r²SCAN+rVV10 predicts that layered hexagonal (held flat) GaN with Mg on 16.7% of the cation sites and Sn on 16.7% of the cation sites (stress-free, one quasi-random Ga32Mg8Sn8N48 cell) has a volume per cation of 23.41 Å3 and a c/a ratio of 1.363.
r²SCAN+rVV10 predicts that Pca2₁ Hf0.5Zr0.5O2 with 12.5% Tm on cation sites, compensated by vacancies on 3.12% of O sites (stress-free, Hf14Zr14Tm4O62 SQS supercell, one configuration) has a volume per cation of 34.07 Å3 and an average polar anion displacement relative to the fluorite structure of 0.235 Å.
r²SCAN+rVV10 predicts that Ca- and Ta-codoped o-ZrO2 (Pca2₁), Ca at 6.25% and Ta at 12.5% of the cation sublattice (stress-free, Zr26Ta4Ca2O64 SQS supercell, one configuration) has a volume per cation of 33.87 Å3 and an average polar anion displacement relative to the fluorite structure of 0.268 Å.
r²SCAN+rVV10 predicts that polar orthorhombic Hf0.5Zr0.5O2 with Ti substituting for 12.5% of the cations (film constrained in plane to the (001) net of the polar phase, biaxially strained by +2%, own lowest-energy orientation, alloy modeled by one Hf14Zr14Ti4O64 SQS) has a volume per cation of 33.73 Å3 and an average in-plane stress (positive = tensile, negative = compressive) of 4.3 GPa.